Relaxed structures from a DFT study of these cases:
- an O vacancy with added N near the interface of amorphous HfO2 on amorphous SiO2
- an O vacancy near the interface of amorphous HfO2 on amorphous SiO2

They can include metastable forms and reference structures, such as a clean host or a free molecule. Learned potentials proposed many of the starting structures, and made any amorphous part.

A periodic cell (Hf40NO149Si35, charge -1), relaxed in r2SCAN:
225
Lattice="11 0 0 0 11 0 0 0 24.3671" pbc="T T T"
O 7.043 3.716 0.061
Si 7.989 2.389 0.187
Hf 8.055 7.373 0.161
Hf 3.327 10.78 0.208
O 0.798 8.747 0.546
O 1.234 3.266 0.553
O 7.006 1.278 0.909
Hf 4.342 7.618 0.91
O 9.312 2.818 1.062
O 1.642 0.283 1.228
Hf 10.609 4.619 1.153
O 6.26 8.015 1.233
O 9.051 8.73 1.403
Hf 10.821 10.414 1.381
O 8.73 5.84 1.472
Hf 7.274 10.104 1.502
O 9.011 0.175 1.947
O 3.974 0.911 1.854
O 3.445 9.288 1.866
Hf 2.215 2.1 2.081
O 0.674 5.867 2.272
O 4.161 3.386 2.518
O 3.457 6.712 2.471
Hf 5.654 1.962 2.69
O 0.171 1.392 2.869
O 7.376 3.027 2.949
O 5.823 10.808 2.896
O 0.22 9.131 2.984
Hf 9.253 1.902 3.11
O 9.822 4.149 3.2
Hf 7.902 4.982 3.199
Hf 1.639 7.625 3.22
O 7.583 9.185 3.324
O 1.515 3.46 3.412
Hf 9.349 8.283 3.42
Hf 3.726 10.462 3.496
O 5.98 5.515 3.614
Hf 4.014 5.087 3.68
O 2.538 1.007 3.912
O 8.209 0.63 4.338
Hf 0.394 4.979 4.343
O 8.345 6.672 4.311
O 10.938 7.087 4.401
O 2.751 8.763 4.461
O 5.369 1.691 4.622
O 2.205 5.976 4.585
Hf 6.652 10.139 4.881
Hf 1.129 1.981 5.011
O 10.036 2.402 5.132
O 4.652 10.2 5.23
O 3.895 3.878 5.321
O 9.374 9.063 5.303
O 7.648 4.431 5.415
O 6.125 8.176 5.405
O 0.289 0.182 5.644
O 4.489 6.28 5.58
Hf 6.555 6.244 5.683
O 1.3 3.888 5.834
O 10.195 5.306 6.031
Hf 9.144 0.325 6.111
Hf 4.128 8.375 6.136
Hf 9.863 7.314 6.235
Hf 4.481 2.198 6.35
O 2.439 1.639 6.613
Hf 9.088 3.626 6.551
Hf 2.777 5.152 6.597
N 7.321 10.607 6.711
O 8.06 6.806 7.049
O 0.499 8.047 7.139
O 8.438 1.861 7.191
Hf 0.852 10.102 7.169
O 2.792 9.699 7.35
O 3.172 7.019 7.461
O 4.851 0.572 7.561
O 5.935 2.882 7.598
O 9.873 10.272 7.764
O 3.438 3.683 7.943
O 5.091 8.737 7.894
O 0.032 3.044 8.01
O 1.268 5.515 8.034
O 5.842 5.771 8.067
Hf 6.806 0.883 8.171
Hf 1.845 2.239 8.503
O 8.826 4.265 8.464
O 0.928 0.443 8.669
Hf 1.684 7.423 8.8
Hf 7.797 6.03 8.933
Hf 4.019 10.345 8.956
Hf 5.134 3.989 9.242
Hf 10.832 4.628 9.223
O 9.797 6.504 9.253
Hf 4.912 7.366 9.331
O 3.327 1.277 9.532
O 0.44 8.926 9.638
O 6.074 10.429 9.612
O 8.444 1.059 9.654
O 3.197 8.483 9.679
Hf 10.132 10.76 9.722
O 6.944 7.583 9.824
O 3.806 5.782 9.926
O 5.953 2.214 10.112
O 6.902 4.611 10.17
O 1.4 3.542 10.276
Hf 7.976 2.861 10.545
O 1.076 6.266 10.503
O 9.069 9.251 10.666
O 9.84 3.682 10.875
Hf 10.415 7.654 10.905
O 3.993 3.641 11.024
Hf 7.06 9.348 10.983
O 10.874 0.896 11.118
O 5.131 8.319 11.309
O 3.893 10.583 11.283
Hf 4.223 1.669 11.393
Hf 2.6 5.064 11.436
Hf 0.279 2.614 11.871
O 8.986 6.615 11.931
Si 4.184 9.297 12.209
O 7.328 10.861 12.194
O 2.38 1.887 12.341
O 7.869 2.407 12.423
O 0.359 7.904 12.595
O 5.436 1.563 12.941
O 1.028 4.354 12.967
O 3.481 5.909 13.007
O 7.265 8.201 12.996
O 2.924 8.689 13.023
Si 7 1.179 13.052
Si 8.399 7.052 13.344
O 5.202 9.734 13.433
Si 1.845 1.431 13.83
O 0.32 1.922 13.769
O 1.957 10.858 14.016
Si 0.06 7.613 14.14
O 7.705 5.864 14.191
Si 6.165 8.668 14.155
O 9.645 4.16 14.268
O 9.456 7.799 14.332
Si 0.244 4.566 14.412
Si 4.319 6.043 14.369
O 5.362 7.305 14.429
Si 2.302 9.35 14.378
O 7.452 0.922 14.589
O 5.066 4.613 14.604
O 0.428 6.146 14.667
O 2.791 2.165 14.899
O 0.977 8.648 14.966
Si 8.407 4.757 15.149
O 7.043 9.382 15.317
O 3.397 9.313 15.57
O 3.467 6.291 15.749
O 7.224 3.804 15.755
O 0.707 3.888 15.808
Si 7.661 10.852 15.755
Si 5.606 3.911 15.966
O 4.947 2.458 16.279
O 9.209 10.898 16.266
Si 3.394 2.01 16.383
O 9.139 5.443 16.417
O 3.102 0.528 16.927
O 0.308 1.444 16.852
Si 3.361 9.953 17.048
O 6.833 0.289 17.067
Si 0.895 2.96 17.108
O 5.075 4.828 17.218
Si 4.211 6.215 17.195
O 2.498 2.939 17.37
O 5.334 7.358 17.433
Si 10.011 0.663 17.458
O 4.77 9.835 17.748
Si 8.947 5.725 17.984
O 2.357 9.102 17.983
O 9.15 1.817 18.239
O 7.639 6.575 18.222
Si 6.172 10.386 18.21
O 3.11 6.507 18.349
O 0.16 3.484 18.463
O 10.217 6.552 18.52
Si 6.45 7.538 18.591
O 7.025 9.053 18.562
O 10.389 10.589 18.614
O 8.714 4.348 18.787
Si 9.693 3.11 19.068
Si 2.604 7.899 19.051
O 5.971 0.281 19.517
O 1.224 7.609 19.771
Si 10.682 7.234 19.902
O 5.899 7.125 20.06
Si 9.896 10.211 20.117
O 3.653 8.403 20.194
O 9.872 8.601 20.235
O 8.418 10.776 20.429
Si 7.021 0.531 20.7
O 9.687 2.869 20.683
O 7.214 2.119 20.797
O 10.48 6.168 21.109
Si 4.727 7.574 21.089
O 10.906 10.902 21.178
Si 8.368 2.873 21.637
O 3.934 6.3 21.692
O 7.829 4.349 21.997
O 6.344 10.994 22.052
O 5.423 8.518 22.226
Si 0.432 0.343 22.637
O 0.99 1.884 22.584
O 5.217 4.253 22.643
O 1.041 7.513 22.619
Si 10.672 6.584 22.671
O 2.607 4.127 22.763
Si 3.886 5.16 22.865
O 1.737 10.293 22.934
O 8.542 2.06 23.043
Si 6.151 9.737 23.018
Si 6.702 4.659 23.137
O 9.432 7.458 23.15
Si 1.993 2.805 23.493
O 6.785 6.192 23.544
Si 1.599 8.693 23.542
O 10.789 5.332 23.695
O 10.447 0.043 23.849
O 3.196 8.624 23.838
O 7.52 9.347 23.785
O 3.137 1.785 24.022
O 3.943 5.937 24.271
O 5.275 10.252 24.296

A periodic cell (Hf40NO149Si35, charge +3), relaxed in r2SCAN:
225
Lattice="11 0 0 0 11 0 0 0 24.3671" pbc="T T T"
Hf 8.003 7.466 0.11
Si 8.04 2.401 0.189
O 7.209 3.808 0.16
Hf 3.272 10.695 0.247
O 1.348 3.291 0.493
O 0.889 8.789 0.601
O 6.975 1.344 0.908
Hf 4.349 7.577 0.859
O 9.397 2.761 1.095
Hf 10.803 4.458 1.12
O 6.223 8.116 1.197
O 9.057 8.864 1.296
O 1.589 0.4 1.405
Hf 7.264 10.158 1.393
Hf 10.795 10.376 1.449
O 8.955 0.258 1.861
O 4.076 0.86 1.855
O 8.647 6.297 1.852
O 3.451 9.288 1.859
Hf 2.47 2.179 1.961
O 0.759 5.746 2.269
O 3.48 6.71 2.473
O 4.168 3.4 2.556
Hf 5.685 1.942 2.719
O 5.875 10.754 2.934
O 7.366 3.035 3.008
O 0.115 8.919 2.957
Hf 9.204 1.915 3.084
Hf 9.276 7.975 3.148
O 1.144 3.126 3.217
O 9.77 4.122 3.179
Hf 1.638 7.549 3.225
O 7.597 9.089 3.246
Hf 7.897 4.994 3.305
O 10.752 0.659 3.539
Hf 3.728 10.438 3.488
Hf 4.092 5.16 3.699
O 6.019 5.574 3.679
O 2.603 1.058 3.855
O 8.078 0.629 4.31
Hf 0.39 4.835 4.299
O 10.889 6.917 4.339
O 2.763 8.734 4.449
O 2.203 5.883 4.549
O 8.328 6.627 4.514
O 5.36 1.674 4.641
Hf 6.742 10.063 4.729
Hf 1.179 1.841 4.999
O 10.042 2.276 5.235
O 9.329 9.007 5.197
O 4.76 10.137 5.167
O 3.995 3.922 5.343
Hf 9.672 10.964 5.378
O 7.631 4.366 5.519
O 4.498 6.354 5.552
O 6.255 8.207 5.551
O 1.383 3.782 5.712
Hf 6.573 6.215 5.813
O 0.634 10.998 5.833
O 10.161 5.113 6.02
Hf 9.845 7.143 6.126
Hf 4.164 8.381 6.122
Hf 4.508 2.216 6.361
O 2.523 1.65 6.629
Hf 9.069 3.471 6.614
Hf 2.778 5.141 6.56
O 8.03 1.524 6.946
N 8.127 0.068 7.029
O 8.11 6.795 7.114
O 0.429 7.975 7.076
O 2.827 9.77 7.329
O 3.109 7.026 7.394
O 5.042 0.51 7.491
Hf 0.933 9.937 7.456
O 9.472 10.761 7.525
O 5.901 2.96 7.685
O 5.089 8.746 7.913
O 10.947 3.007 7.953
O 3.414 3.708 7.952
O 1.248 5.429 7.996
O 5.847 5.812 8.054
Hf 6.657 1.149 8.502
Hf 1.829 2.258 8.481
O 8.736 4.182 8.51
O 0.741 0.498 8.712
Hf 1.681 7.296 8.798
Hf 7.815 6.066 8.993
Hf 4.069 10.317 8.983
Hf 10.796 4.58 9.227
Hf 5.057 4.085 9.284
O 9.817 6.457 9.255
O 3.331 1.246 9.445
Hf 4.912 7.376 9.362
O 0.403 8.954 9.402
O 8.453 1.354 9.649
O 3.16 8.483 9.62
O 6.076 10.488 9.674
Hf 9.983 0.001 9.763
O 6.952 7.649 9.793
O 3.758 5.801 9.889
O 5.947 2.275 10.129
O 1.347 3.484 10.235
O 6.816 4.734 10.255
O 1.065 6.265 10.506
O 9.052 9.343 10.542
Hf 7.953 3.085 10.698
O 9.845 3.757 10.94
Hf 10.4 7.738 10.851
O 3.938 3.641 11.014
Hf 7.061 9.352 11.074
O 10.718 0.882 11.248
O 3.848 10.569 11.246
O 5.104 8.331 11.267
Hf 4.13 1.656 11.419
Hf 2.561 5.071 11.497
O 8.965 6.718 11.841
Hf 0.261 2.625 11.953
O 7.42 10.971 12.103
Si 4.173 9.302 12.208
O 2.318 1.874 12.332
O 7.789 2.526 12.518
O 0.334 8.008 12.52
O 5.404 1.523 12.873
O 1.061 4.348 12.953
O 3.49 5.929 12.979
O 7.274 8.237 12.978
O 2.952 8.684 13.048
Si 6.987 1.206 13.055
Si 8.413 7.075 13.309
O 5.268 9.759 13.349
O 0.317 1.915 13.807
Si 1.847 1.431 13.877
O 2.022 10.865 13.994
O 7.736 5.865 14.116
Si 0.076 7.674 14.084
O 9.679 4.193 14.216
Si 6.169 8.684 14.165
O 9.472 7.824 14.277
Si 0.264 4.613 14.419
Si 4.325 6.054 14.364
O 5.362 7.324 14.378
Si 2.342 9.363 14.412
O 7.423 0.898 14.565
O 5.072 4.627 14.571
O 0.475 6.197 14.552
O 2.812 2.205 14.88
O 0.981 8.688 14.934
Si 8.425 4.769 15.117
O 7.052 9.383 15.312
O 3.433 9.32 15.595
O 7.234 3.827 15.708
O 3.462 6.315 15.72
O 0.731 3.937 15.796
Si 7.649 10.865 15.769
Si 5.615 3.938 15.95
O 4.951 2.487 16.263
O 9.186 10.935 16.289
Si 3.402 2.035 16.385
O 9.171 5.452 16.375
O 0.288 1.488 16.844
O 3.084 0.542 16.883
O 6.76 0.315 17.023
Si 0.894 2.998 17.109
Si 3.347 9.973 17.082
O 5.09 4.874 17.183
Si 4.2 6.244 17.179
O 2.497 2.962 17.36
O 5.296 7.416 17.407
Si 10.004 0.7 17.477
Si 8.934 5.754 17.944
O 4.719 9.884 17.851
O 2.325 9.102 17.981
O 7.622 6.62 18.096
Si 6.151 10.434 18.212
O 9.143 1.85 18.261
O 3.086 6.508 18.323
O 0.148 3.543 18.444
O 10.192 6.574 18.516
Si 6.451 7.583 18.532
O 7.022 9.103 18.528
O 10.39 10.625 18.634
O 8.69 4.388 18.767
Si 2.578 7.89 19.043
Si 9.686 3.162 19.057
O 6.007 0.373 19.492
O 1.21 7.598 19.794
Si 10.662 7.239 19.899
O 5.936 7.158 20.016
Si 9.887 10.217 20.123
O 3.632 8.363 20.198
O 9.856 8.606 20.248
O 8.425 10.811 20.461
Si 7.038 0.594 20.685
O 9.715 2.934 20.681
O 7.237 2.179 20.83
Si 4.755 7.561 21.041
O 10.462 6.164 21.118
O 10.899 10.865 21.224
Si 8.409 2.92 21.64
O 4.048 6.252 21.687
O 6.314 0.051 22.019
O 7.89 4.395 22.056
O 5.416 8.521 22.204
O 1.054 1.839 22.581
Si 0.442 0.315 22.657
O 2.694 4.07 22.695
O 5.292 4.191 22.746
Si 10.652 6.546 22.674
O 1.036 7.446 22.692
Si 3.961 5.121 22.846
Si 6.09 9.787 22.947
O 1.755 10.268 22.975
O 8.586 2.092 23.057
Si 6.766 4.666 23.193
O 9.435 7.438 23.184
Si 2.076 2.77 23.42
Si 1.606 8.656 23.549
O 6.765 6.2 23.622
O 10.724 5.296 23.744
O 7.471 9.404 23.74
O 3.209 8.583 23.834
O 10.509 0.053 23.923
O 3.155 1.78 24.136
O 5.216 10.316 24.234
O 3.934 5.884 24.272

A periodic cell (Hf40NO149Si35, charge +2, net moment 1 μB), relaxed in r2SCAN:
225
Lattice="11 0 0 0 11 0 0 0 24.3671" pbc="T T T"
O 7.208 3.824 0.13
Hf 8.045 7.462 0.122
Si 8.058 2.431 0.191
Hf 3.351 10.726 0.235
O 1.385 3.272 0.484
O 0.967 8.787 0.695
O 7.021 1.363 0.918
Hf 4.375 7.58 0.878
O 9.403 2.804 1.095
Hf 10.857 4.443 1.16
O 6.251 8.104 1.162
O 1.707 0.389 1.337
O 9.096 8.873 1.284
Hf 7.281 10.159 1.386
Hf 10.861 10.473 1.485
O 8.979 0.238 1.882
O 4.126 0.897 1.851
O 8.657 6.311 1.857
O 3.54 9.318 1.863
Hf 2.503 2.198 1.976
O 0.736 5.846 2.256
O 4.211 3.423 2.533
O 3.477 6.731 2.476
Hf 5.718 1.97 2.732
O 5.912 10.787 2.941
O 7.385 3.072 3.003
O 0.113 9.055 3.009
Hf 9.208 1.878 3.085
O 10.996 1.045 3.177
O 1.333 3.344 3.211
O 9.815 4.129 3.217
Hf 1.625 7.643 3.192
Hf 9.286 8.046 3.151
O 7.565 9.049 3.191
Hf 7.922 5.018 3.306
Hf 3.781 10.476 3.49
Hf 4.073 5.171 3.7
O 6.019 5.558 3.697
O 2.636 1.095 3.857
O 8.148 0.558 4.289
Hf 0.421 4.944 4.282
O 10.888 7.02 4.343
O 2.772 8.783 4.428
O 8.331 6.654 4.511
O 5.359 1.709 4.649
O 2.204 5.962 4.565
Hf 6.771 10.012 4.734
Hf 1.14 1.876 4.924
O 9.208 9.084 5.212
O 4.782 10.147 5.181
O 9.979 2.201 5.27
O 3.918 3.915 5.322
O 7.654 4.376 5.512
O 4.481 6.337 5.564
O 6.226 8.175 5.553
O 0.481 0.013 5.697
O 1.301 3.811 5.71
Hf 9.451 0.092 5.773
Hf 6.551 6.205 5.811
O 10.166 5.211 6.018
Hf 9.781 7.279 6.114
Hf 4.14 8.395 6.131
Hf 4.446 2.213 6.35
O 2.437 1.65 6.598
Hf 9.165 3.608 6.571
Hf 2.751 5.146 6.564
O 7.946 1.271 6.838
N 7.401 10.991 6.768
O 8.095 6.79 7.122
O 0.423 7.971 7.071
O 2.78 9.71 7.325
O 3.132 7.006 7.431
Hf 0.834 9.981 7.365
O 4.835 0.553 7.555
O 5.886 2.911 7.668
O 9.757 10.41 7.658
O 3.407 3.692 7.934
O 5.061 8.763 7.919
O 10.935 3.01 7.96
O 1.234 5.437 8
O 5.834 5.787 8.048
Hf 6.551 1.081 8.493
Hf 1.811 2.234 8.483
O 8.73 4.169 8.469
O 0.852 0.463 8.736
Hf 1.645 7.333 8.773
Hf 7.792 6.043 8.991
Hf 3.949 10.308 8.986
Hf 10.802 4.59 9.242
Hf 5.041 4.053 9.29
O 9.783 6.434 9.294
Hf 4.881 7.366 9.341
O 3.304 1.276 9.507
O 8.406 1.271 9.543
O 0.395 8.929 9.452
O 3.132 8.452 9.648
O 5.991 10.465 9.685
Hf 9.98 10.885 9.683
O 6.918 7.617 9.799
O 3.783 5.764 9.908
O 5.912 2.245 10.141
O 1.342 3.493 10.241
O 6.827 4.67 10.226
O 1.058 6.261 10.493
Hf 7.96 3.004 10.626
O 9.023 9.296 10.569
O 9.825 3.733 10.913
Hf 10.397 7.714 10.872
O 3.929 3.627 11.041
O 10.693 0.903 11.148
Hf 7.023 9.33 11.059
O 5.078 8.308 11.278
O 3.794 10.552 11.271
Hf 4.12 1.642 11.435
Hf 2.548 5.058 11.488
Hf 0.24 2.588 11.919
O 8.973 6.684 11.886
O 7.393 10.943 12.09
Si 4.147 9.283 12.212
O 2.298 1.854 12.339
O 7.806 2.487 12.465
O 0.335 7.996 12.544
O 5.409 1.515 12.893
O 1.03 4.334 12.943
Si 6.991 1.191 13.035
O 3.461 5.914 12.992
O 7.263 8.224 12.978
O 2.94 8.663 13.074
Si 8.408 7.075 13.333
O 5.249 9.748 13.348
O 0.282 1.889 13.788
Si 1.812 1.411 13.871
O 1.982 10.845 14.015
Si 0.066 7.66 14.102
O 9.649 4.183 14.227
O 7.724 5.886 14.17
Si 6.156 8.676 14.156
O 9.464 7.836 14.299
Si 0.24 4.593 14.401
Si 4.307 6.051 14.364
O 5.344 7.319 14.378
Si 2.327 9.347 14.429
O 7.46 0.887 14.543
O 5.062 4.628 14.579
O 0.444 6.176 14.565
O 2.782 2.178 14.881
O 0.981 8.656 14.966
Si 8.416 4.77 15.142
O 7.04 9.377 15.304
O 3.428 9.323 15.608
O 7.223 3.824 15.726
O 3.459 6.314 15.733
O 0.712 3.91 15.777
Si 7.649 10.856 15.753
Si 5.604 3.936 15.954
O 4.934 2.487 16.256
O 9.177 10.908 16.306
Si 3.388 2.03 16.379
O 9.174 5.431 16.406
O 0.282 1.468 16.843
O 3.09 0.543 16.905
O 6.745 0.317 16.995
Si 0.881 2.984 17.093
Si 3.35 9.975 17.093
O 5.084 4.867 17.194
Si 4.21 6.248 17.183
O 2.483 2.96 17.351
O 5.323 7.407 17.396
Si 10.005 0.676 17.484
O 4.725 9.876 17.86
Si 8.944 5.736 17.975
O 2.327 9.11 17.997
O 7.644 6.618 18.129
Si 6.162 10.435 18.197
O 9.143 1.827 18.268
O 3.111 6.525 18.338
O 0.138 3.532 18.428
Si 6.468 7.588 18.531
O 7.041 9.107 18.504
O 10.209 6.538 18.56
O 10.409 10.61 18.644
O 8.684 4.365 18.788
Si 9.688 3.141 19.061
Si 2.594 7.902 19.058
O 6.04 0.373 19.479
O 1.232 7.596 19.81
Si 10.689 7.221 19.933
O 5.942 7.18 20.014
Si 9.916 10.202 20.139
O 3.647 8.391 20.206
O 9.878 8.591 20.264
O 8.451 10.795 20.465
Si 7.067 0.588 20.68
O 9.745 2.914 20.683
O 7.271 2.171 20.82
Si 4.768 7.585 21.05
O 10.525 6.154 21.159
O 10.928 10.852 21.237
Si 8.436 2.914 21.641
O 4.05 6.279 21.686
O 6.338 0.051 22.009
O 7.917 4.394 22.03
O 5.439 8.542 22.203
O 1.107 1.827 22.57
Si 0.482 0.308 22.669
O 2.715 4.085 22.687
O 5.316 4.221 22.702
Si 10.702 6.534 22.721
Si 3.981 5.138 22.84
O 1.082 7.441 22.765
Si 6.146 9.788 22.951
O 1.777 10.251 22.998
O 8.606 2.099 23.06
Si 6.79 4.686 23.162
O 9.483 7.433 23.198
Si 2.124 2.767 23.411
O 6.811 6.221 23.575
Si 1.647 8.659 23.62
O 7.529 9.397 23.72
O 10.758 5.277 23.778
O 3.261 8.6 23.849
O 10.544 0.073 23.934
O 3.233 1.798 24.095
O 3.967 5.889 24.27
O 5.31 10.335 24.255

A periodic cell (Hf40NO149Si35, charge +1, net moment 2 μB), relaxed in r2SCAN:
225
Lattice="11 0 0 0 11 0 0 0 24.3671" pbc="T T T"
O 7.055 3.693 0.075
Hf 8.049 7.346 0.144
Si 8.008 2.373 0.174
Hf 3.334 10.752 0.219
O 1.212 3.268 0.574
O 0.839 8.728 0.604
O 7.04 1.255 0.909
Hf 4.345 7.591 0.884
O 9.315 2.791 1.092
Hf 10.613 4.603 1.15
O 6.255 8.013 1.19
O 1.666 0.256 1.291
O 9.072 8.721 1.377
Hf 7.266 10.083 1.424
Hf 10.834 10.401 1.402
O 8.731 5.859 1.543
O 4.014 0.887 1.871
O 3.481 9.282 1.868
O 9 0.125 2.011
Hf 2.256 2.095 2.058
O 0.667 5.848 2.29
O 4.168 3.382 2.515
O 3.458 6.704 2.471
Hf 5.661 1.958 2.689
O 0.151 1.355 2.919
O 5.875 10.785 2.913
O 7.385 3.004 2.991
O 0.198 9.116 3.023
Hf 9.236 1.867 3.099
O 9.826 4.093 3.247
Hf 7.919 4.961 3.241
Hf 1.645 7.618 3.215
O 7.521 9.036 3.227
O 1.516 3.429 3.417
Hf 9.347 8.233 3.367
Hf 3.749 10.452 3.493
Hf 4.026 5.09 3.665
O 5.997 5.49 3.656
O 2.554 0.993 3.915
Hf 0.397 4.959 4.335
O 8.146 0.545 4.393
O 8.368 6.644 4.377
O 10.917 7.075 4.397
O 2.777 8.752 4.456
O 5.333 1.705 4.614
O 2.198 5.969 4.583
Hf 6.73 10.008 4.749
Hf 1.15 1.952 4.996
O 10.008 2.247 5.191
O 4.751 10.148 5.186
O 3.903 3.899 5.325
O 9.226 9.108 5.275
O 7.652 4.39 5.48
O 6.189 8.143 5.481
O 4.482 6.302 5.57
O 0.346 0.111 5.736
Hf 6.544 6.181 5.74
O 1.289 3.855 5.826
Hf 9.312 0.273 6.002
O 10.166 5.245 6.041
Hf 4.141 8.372 6.118
Hf 9.823 7.25 6.191
Hf 4.477 2.22 6.339
O 2.466 1.653 6.612
Hf 9.074 3.544 6.613
Hf 2.765 5.16 6.577
N 7.214 10.51 6.895
O 8.276 1.708 7.055
O 8.06 6.793 7.075
O 0.455 7.996 7.107
O 2.785 9.745 7.325
Hf 0.828 10.019 7.334
O 3.16 7.03 7.444
O 4.96 0.562 7.511
O 5.913 2.942 7.627
O 9.739 10.33 7.752
O 3.426 3.71 7.942
O 5.096 8.774 7.892
O 10.961 3.03 7.988
O 1.263 5.481 8.028
O 5.839 5.794 8.059
Hf 6.737 1.113 8.38
Hf 1.83 2.263 8.487
O 8.756 4.218 8.505
O 0.854 0.492 8.712
Hf 1.684 7.377 8.796
Hf 4.032 10.341 8.942
Hf 7.8 6.066 8.967
Hf 10.816 4.621 9.225
O 9.802 6.489 9.242
Hf 5.088 4.062 9.257
Hf 4.909 7.387 9.332
O 3.351 1.285 9.459
O 0.436 8.953 9.501
O 3.186 8.5 9.641
O 8.456 1.249 9.669
O 6.068 10.506 9.658
Hf 10.039 10.886 9.739
O 6.946 7.646 9.788
O 3.793 5.803 9.913
O 5.974 2.261 10.081
O 1.377 3.527 10.247
O 6.848 4.703 10.232
O 1.073 6.282 10.503
Hf 7.974 3.023 10.647
O 9.058 9.309 10.619
O 9.853 3.746 10.918
Hf 10.411 7.716 10.865
O 3.972 3.646 11.011
Hf 7.049 9.374 11.028
O 10.816 0.899 11.181
O 3.851 10.583 11.249
O 5.116 8.336 11.272
Hf 4.173 1.664 11.389
Hf 2.584 5.076 11.465
Hf 0.28 2.623 11.905
O 8.977 6.676 11.866
Si 4.17 9.307 12.191
O 7.4 10.931 12.158
O 2.361 1.889 12.326
O 7.825 2.494 12.488
O 0.341 7.974 12.547
O 5.423 1.545 12.881
O 1.061 4.361 12.954
O 3.495 5.925 12.988
O 7.267 8.226 12.973
O 2.934 8.689 13.022
Si 6.997 1.206 13.058
Si 8.405 7.069 13.307
O 5.236 9.754 13.369
Si 1.858 1.44 13.845
O 0.333 1.934 13.785
O 1.997 10.87 13.99
O 7.724 5.865 14.131
Si 0.065 7.654 14.101
Si 6.168 8.686 14.148
O 9.673 4.186 14.235
O 9.46 7.814 14.291
Si 0.266 4.599 14.409
Si 4.33 6.054 14.363
O 5.365 7.325 14.401
Si 2.319 9.363 14.38
O 7.416 0.929 14.591
O 5.078 4.626 14.582
O 0.458 6.183 14.597
O 2.818 2.19 14.879
O 0.973 8.682 14.937
Si 8.423 4.774 15.121
O 7.046 9.398 15.301
O 3.414 9.318 15.563
O 7.239 3.824 15.723
O 3.472 6.304 15.731
O 0.73 3.925 15.798
Si 7.663 10.867 15.762
Si 5.62 3.926 15.951
O 4.963 2.471 16.261
O 9.214 10.923 16.255
Si 3.411 2.025 16.375
O 9.155 5.468 16.382
O 0.311 1.471 16.834
O 3.101 0.536 16.892
Si 3.364 9.964 17.046
O 6.836 0.294 17.072
Si 0.907 2.983 17.1
O 5.086 4.846 17.196
Si 4.208 6.224 17.186
O 2.51 2.954 17.354
O 5.317 7.378 17.432
Si 10.02 0.685 17.452
O 4.767 9.857 17.754
Si 8.949 5.745 17.955
O 2.358 9.104 17.972
O 9.157 1.837 18.23
O 7.634 6.59 18.168
Si 6.171 10.396 18.217
O 3.096 6.503 18.33
O 0.167 3.511 18.448
O 10.214 6.569 18.506
Si 6.449 7.542 18.579
O 7.018 9.061 18.572
O 10.402 10.615 18.614
O 8.717 4.369 18.76
Si 2.602 7.896 19.038
Si 9.699 3.135 19.05
O 5.973 0.302 19.517
O 1.228 7.614 19.773
Si 10.683 7.241 19.889
O 5.912 7.109 20.051
Si 9.901 10.218 20.11
O 3.659 8.385 20.183
O 9.876 8.609 20.23
O 8.426 10.789 20.423
Si 7.028 0.541 20.694
O 9.696 2.895 20.668
O 7.22 2.126 20.817
O 10.486 6.171 21.101
Si 4.733 7.552 21.07
O 10.9 10.889 21.203
Si 8.387 2.881 21.63
O 3.947 6.279 21.692
O 7.837 4.348 22.015
O 6.351 10.988 22.044
O 5.418 8.496 22.225
O 0.994 1.867 22.612
Si 0.424 0.331 22.655
O 5.214 4.22 22.662
Si 10.665 6.574 22.66
O 1.033 7.502 22.654
O 2.6 4.11 22.773
Si 3.886 5.139 22.858
O 8.585 2.068 23.042
Si 6.149 9.724 22.99
O 1.73 10.284 22.978
Si 6.699 4.63 23.144
O 9.422 7.445 23.143
Si 1.979 2.805 23.512
O 6.774 6.159 23.573
Si 1.599 8.678 23.568
O 10.763 5.326 23.708
O 3.203 8.618 23.843
O 7.523 9.332 23.764
O 10.454 0.038 23.889
O 3.104 1.802 24.125
O 3.932 5.913 24.271
O 5.293 10.257 24.288
